Formula	Space group	Case	Theory	Remark	Result
[Ru(NH3)4(H2O)2]³⁺ in aqueous solution	-	octahedrally coordinated, doublet spin state	B3LYP-D4/C-PCM with no outer waters	-	O–H bond length of the H with the most positive partial charge 0.973 Å; zero-point energy correction 549.4 kJ mol⁻¹; number of atoms coordinated to Ru 6
Rh5Ga2As	Pbam	relaxed using the r2SCAN functional, c the shortest axis and b the longest	r2SCAN + Boltzmann transport with a constant mean free path	this method missed its lab check; the bands' parts of the mean Hall coefficient nearly cancel, so unequal scattering could change even its sign	apparent carrier conc. n_Hall at 295 K (from magnitude of avg. R_H) 8.94 ×10²² cm⁻³; μ_Hall/ℓ (T = 295 K, MFP ℓ in nm) 0.395 cm²/(V s)
TaNI3_ad + H_ad → TaNI2_ad + HI_ad on TaN(10-11) (ε phase, N-terminated)	-	-	rev-vdW-DF2	this method puts whole depositions too far uphill	ΔE of reaction with adsorbates at infinite separation 1.85 eV
Mo(110) (clean surface)	-	surface Mo atom (bonded to 10 Mo, and to S of the adsorbate; level with the adsorbate-free surface's top heavy atom; one of 2 alike) beside reacted BuSH (split into C4H9S (on Mo) and H (on Mo)), 0.89 nm⁻² coverage	r2SCAN+rVV10	other products may be lower	minimum bond distance r_min(Mo–Mo) 2.68 Å; maximum Mo–Mo bond length 3.22 Å; Mo–S(ads) bond length 2.41 Å
amorphous gallium zinc oxide with an atomic Ga:Zn ratio of 2:1	-	Ga atom (neighbours O at 1.89, 1.92, 1.94 and 2.03 Å; nearest metal Ga at 2.96 Å; 1.88 Å from the defect) with the most spin in its sphere at an O vacancy (charge +1; the missing O was bonded to 3 Ga; nearest metals Ga at 1.6 Å, Ga at 1.8 Å, Ga at 1.9 Å, Ga at 3.3 Å and Zn at 3.5 Å)	LAK on r2SCAN geometries	a learned potential made the glass; it may ionize in a larger cell; this form is never the stable one in HSE06	site-projected s spin magnetisation (PAW sphere) 0.069 electrons; p-projected spin density integrated over the atomic PAW sphere 0.060 electrons; l = 2 spin population in the atom's PAW augmentation sphere 0.015 electrons
ordered Hf0.5Zr0.5O2	Pc	O-site vacancy, polar orthorhombic phase, Hf and Zr in alternate (001) planes, charge +2, on the O site with 2 Hf at 2.04 to 2.14 Å and 1 Zr at 2.17 Å, atom: Zr with 6 O at 2.02 to 2.19 Å, 2.4 Å from the defect	HSE06 ΔSCF on r2SCAN geometries	such values missed their lab check, which had only other elements	Zr 3d core-level shift (CLS) referenced to the ideal bulk crystal 0.34 eV
chlorine-covered silicon (110)	-	band of the Si-Cl stretch of Cl bonded to Si (one mode per cell) at the reacting site before the step SiCl2(g) + Cl* → SiCl3* (at a surface Si atom), cell covering 1.3 square nanometres	r2SCAN+rVV10	-	harmonic normal-mode frequency 555 cm-1
gas-phase reaction Sn(tBu)(NMe2)3 + NH3 → Sn(tBu)(NH2)(NMe2)2 + HNMe2	-	-	CCSD(T)//PBE0-D3(BJ)	not checked against measurements	enthalpy of reaction at 298 K 0.4 kJ mol⁻¹
a Si dangling bond (backed by two Si and one O) near the interface of SiO2 on Si0.75Ge0.25(001) strained to Si	-	0.8 Å into the Si0.75Ge0.25 from interface 2	DFT-r2SCAN	one site in one model; one charge is only metastable; the same calculation in HSE06 failed its lab check on Si and SiC	E(0/-1) − E_V, with E_V of Si0.75Ge0.25 0.90 eV
amorphous Si3N4 with 4.3 NH2 and 4.3 NH per nm², carrying the product of Mo(C6H6)2 → Mo(C6H6)* + C6H6	-	reaction Mo(C6H6)* + H2 → MoH(C6H6·H)*, cell footprint 1.16 nm²	r2SCAN+rVV10	not checked against measurements; its edge-sharing tetrahedra may be unusually reactive; its electronic state is in doubt; one patch of a glass that a learned potential made; the precursor's own reaction is doubtful; the slab has a lower form	reaction energy from the separated reactants to the adsorbed products, with the surface annealed 0.05 eV
gas-phase DEA reaction ZrF(OH)3 + e⁻ → Zr(OH)3 + F⁻	-	-	B2GP-PLYP-D3(BJ)//ωB97X-D3(BJ)	not checked against measurements	thermochemical onset at 0 K 3.32 eV
amorphous In-Ga-Zn oxide (In:Ga:Zn = 1:3:2)	-	O atom (neighbours Ga at 1.91 Å (which has 5 O), Zn at 1.94 Å (4 O), In at 2.02 Å (5 O)), defect-free, quenched sample 1, 1 eV broadening, energy scale calibrated to ZnO's measured peak	r2SCAN with half a core hole	such values missed their lab check; a learned potential made the glass	O K-edge absorption threshold (taken at a cross-section of 0.25 Mb) 531.02 eV; normalized first moment of the O K-edge XAS spectrum over 528–548 eV 539.03 eV; 1st peak energy in O K-XANES (of 2 peaks) 534.9 eV; E_peak (O K-edge XAS, 2nd of 2 peaks) 540.2 eV
the gas-phase ion-pair formation e⁻ + HfBr(NMe2) → HfBr⁺ + NMe2⁻ + e⁻	-	-	PBE0-D3(BJ)//ωB97X-D3(BJ)	not checked against measurements; the spin-orbit correction may lower a closed shell slightly too much	thermochemical onset at 0 K 10.53 eV
Zr(NEtMe)4 adsorbed on amorphous SiO2 with 4.1 OH per nm²	-	coverage 0.69 per nm², reacted: ZrC12H34N4 (with H2 from the surface, on O)	ωB97M-V//r2SCAN+rVV10	the same calculation in r2SCAN+rVV10 missed its lab check; one small patch, and a learned potential made the glass; the surface is metastable, as it has a lower form; other products may be lower	E_ads for reactive adsorption from the gas phase (negative if exothermic) -3.53 eV
amorphous HfO2 with 6.7 OH per 100 Å² of surface	-	reaction C4H10N* + H2O → BuNH2 + OH* at a full inhibitor layer of butylamine (bound by BuNH2 + OH* → C4H10N* + H2O; 4.2 per nm²), cell footprint 1.19 nm²	optB88-vdW//r2SCAN+rVV10	r2SCAN+rVV10 missed its lab check on layers' densities and losses; a higher saddle may lie on the way; a lower path may exist; an unconfirmed saddle; one patch of a glass that a learned potential made	activation barrier from the adsorbed state 0.96 eV; apparent barrier (transition state vs. separated reactants) 0.16 eV
polar Pca2₁ HfO2 with cation-site Al and anion-site F fractions of 3.12% and 1.56% respectively	-	stress-free, single Hf31AlO63F special quasirandom structure, collective polarization reversal through the Pbcm intermediate with oxygen crossing the cation planes	HSE06 on r2SCAN+rVV10 geometries	-	calculated band gap E_g (at the transition state) 5.9 eV
gas-phase reaction cyclo[C(CH3)(SiI3)CHCHCHCH] → MeCp + SiI3	-	-	CCSD(T)//PBE0-D3(BJ)	not checked against measurements	enthalpy of reaction at 298 K 277.4 kJ mol⁻¹
pair of neutral Xe and Ba atoms in vacuum	-	lowest-energy electronic state found	scalar-relativistic r2SCAN	-	highest occupied one-electron energy level at an internuclear separation of 1.4 Å -2.51 eV; highest occupied one-electron energy level at an internuclear separation of 1.5 Å -2.78 eV; highest occupied one-electron energy level at an internuclear separation of 1.6 Å -2.95 eV; highest occupied one-electron energy level at an internuclear separation of 1.8 Å -3.12 eV; highest occupied one-electron energy level at an internuclear separation of 2 Å -2.89 eV; highest occupied one-electron energy level at an internuclear separation of 2.2 Å -2.79 eV
a shorted capacitor of wurtzite Al0.67Sc0.33N (0001) between Ti-ended TiN(111) electrodes	-	16 cation planes thick, ordered alloy with zigzag chains of the rarer cation, rock-salt TiN strained to fit the film, abrupt single-domain model	LDA on r2SCAN+rVV10 geometries	not checked against measurements; the electrode is strained by up to 5.6%	internal electric field along the film normal (positive along the polarization) 2.5 MV/cm
gaseous methylsilane (SiH3Me)	-	Si atom (bonded to 3 H and C), in the isolated-molecule limit	RPBE ΔSCF on r2SCAN+rVV10 geometries	-	Si 2p3/2 binding energy (referenced to the vacuum level, calibrated to one measured line) 106.63 eV; Si 2p3/2 BE shift from Si with 4 bonded H neighbors in SiH4 vapor -0.47 eV
4H-SiC(0001), with one OH on each top Si atom	-	ordered monolayer of the silanetriol C18H40O3Si (O-H* + R-Si(OH)3 → O-Si(OH)2R* + H2O, R = octadecyl), 3.49 molecules per nm², 2 per cell	r2SCAN+rVV10 on rev-vdW-DF2 geometries	this kind of calculation missed its lab check; on the hexagonally stacked one of this polytype's two terraces; such changes were mostly too negative; the silanes aren't cross-linked; a proton has passed between the heads, so the equation gives their average form	work function change upon coating (vacuum level shift, no band bending) 0.61 eV
ruthenium metal	P63/mmc	free-standing 0.95 nm thick (11-20) film, thickness of 7 atomic planes	DFT-r2SCAN	not checked against measurements; magnetic here, unlike the bulk, perhaps spuriously	energy per atom relative to the bulk crystal at 0 K 0.638 eV/atom; energy relative to bulk, normalised to the nominal surface area (T = 0 K) 3.58 J m⁻²
Si–C bond oxidation by H2SO5 in aqueous solution for the Si(OH)3-CH3 cluster model of low-k organosilicate glass	-	1 mol dm⁻³ preassociated etchant, 3 further water molecules treated explicitly, oxidation in more than one elementary step	ωB97M-V/C-PCM//B3LYP-D4	this method missed its lab check; probably too high, as this functional overestimates saddles with a long O-O bond	activation free energy at 25 °C (largest rise from the reactants or any earlier minimum) 167.0 kJ mol⁻¹; log10 of the reaction rate per bond in 1/s from the Eyring equation at 25 °C with the preassociated etchant complex at 1 M -16.5
nitrogen substituting for oxygen in amorphous indium zinc oxide with In:Zn = 5:1	-	charge +1, as N bonded to an O, with O bonded to In at 2.18 Å, Zn at 2.21 Å, In at 2.32 Å, and N bonded to In at 2.09 Å, In at 2.14 Å, In at 2.17 Å	DFT-r2SCAN	a learned potential made the glass	d_O-N 1.502 Å; largest harmonic vibrational wavenumber with only the defect atoms free to move 815 cm-1; net Bader charge of that oxygen atom -0.90 e; net Bader charge of that nitrogen atom -0.85 e
bare Co(0001) slab	-	reaction Ru(EtCp)2 → Ru(EtCp)* + EtCp* (Ru(EtCp)2 = bis(ethylcyclopentadienyl)ruthenium), cell footprint 0.84 nm²	RPBE//r2SCAN+rVV10	not checked against measurements	reaction energy from the separated reactants to the adsorbed products, with the surface annealed 0.94 eV
gas-phase reaction RuCp2 + SiF(OSiH3)3 → RuCpF + Si(OSiH3)3(cyclo[CHCHCHCHCH])	-	second reactant: a molecular model of a fluoride; surface modeled: silica	transition-state theory with Eckart tunneling on r2SCAN-D4//ωB97X-D3(BJ)	not checked against measurements; in ωB97M-V at 300 °C it's limited by the products' separation, so only an upper bound	log10 rate constant (cm3 molecule-1 s-1, 100 °C, high-P limit) -58.1; log10 rate constant (cm3 molecule-1 s-1, 200 °C, high-P limit) -47.3; log10 rate constant (cm3 molecule-1 s-1, 300 °C, high-P limit) -40.3; log10 rate constant (cm3 molecule-1 s-1, 400 °C, high-P limit) -35.4
AlN(0001) with 3/4 ML NH2 and 1/4 ML NH3 on the top-layer Al atoms	-	reaction AcOH → C2H3O2* + H* (AcOH = acetic acid), 1.00 nm² periodic slab, gas held at 10 Pa	transition-state theory on ωB97M-V//r2SCAN+rVV10	r2SCAN+rVV10 missed its lab check on sticking probabilities; the polar slab has an unscreened field	k_B T² d ln k/dT for the reaction from the adsorbed state at 250 °C 0.02 eV; log10 of the surface reaction rate constant relative to the adsorbed state, k in s⁻¹, T = 250 °C 12.1; log10 of the reverse rate constant in s⁻¹ at 250 °C 11.2; log10(r_fwd / s⁻¹) per site at 250 °C, reverse reaction neglected 4.3
amorphous mixed oxide of indium, gallium and zinc in the atomic proportions 1:1:2	-	Zn atom (neighbours O at 1.92, 2.00 and 2.06 Å; H at 1.65 Å; nearest metal Zn at 2.81 Å; 1.65 Å from the defect) at an O vacancy holding one H (charge +1; as H on metal; the missing O was bonded to 1 In and 2 Zn; nearest metals Zn at 1.8 Å, In at 2.0 Å, Zn at 2.8 Å, Zn at 2.9 Å and Zn at 3.0 Å)	HSE06 on r2SCAN geometries	such values missed their lab check; a learned potential made the glass	⁶⁷Zn quadrupole coupling constant (C_Q) -22.2 MHz; quadrupolar asymmetry parameter η_Q 0.26
Ca and Zr co-doped wurtzite AlN (16.7% and 16.7% of cation sites, respectively)	-	(0001) layer biaxially strained by +2%, one quasi-random Al32Ca8Zr8N48 structure, one polar domain	DFT (LDA)	the same calculation in r2SCAN+rVV10 missed its lab check	effective d33 of a film clamped by its substrate, along the film normal 15.57 pm/V
layer of I adatoms on Si-terminated PtSi (011) (axes b < a < c)	-	1.58 nm² of surface per periodic cell	RPBE//rev-vdW-DF2	not checked against measurements	mean energy of formation per adsorbate from I2(g) at 0.6 per nm² -1.32 eV; mean energy of formation per adsorbate from I2(g) at 2.5 per nm² -1.31 eV; mean energy of formation per adsorbate from I2(g) at 3.8 per nm² -1.30 eV; mean energy of formation per adsorbate from I2(g) at 5.1 per nm² -1.27 eV; mean energy of formation per adsorbate from I2(g) at 5.7 per nm² -1.06 eV; mean energy of formation per adsorbate from I2(g) at 6.3 per nm² -0.90 eV
clean (001)-oriented C54 TiSi2 surface	-	surface Ti atom (bonded to 8 Si, and to As of the adsorbate; level with the adsorbate-free surface's top heavy atom) beside intact adsorbed AsH3, 0.64 nm⁻² coverage	PBEsol ΔSCF on r2SCAN+rVV10 geometries	its lab check passed, but had no case like this; the thin slab distorts; the surface is metastable, as it has a lower form; at best metastable, as a reacted form is lower	Ti 2p3/2 binding energy shift relative to the substrate peak 0.35 eV
In0.5Al0.5As grown pseudomorphically on In0.5Ga0.5As(001)	-	As atom (bonded to 2 Ga at 2.49 Å and 2 In at 2.62 Å; 9.5 Å into the In0.5Ga0.5As from the interface) in a stack	DFT-HSE06	one small model of the interface; the alloy is an ordered stand-in	IAO-derived net atomic charge q(As) in the ground state -0.17 e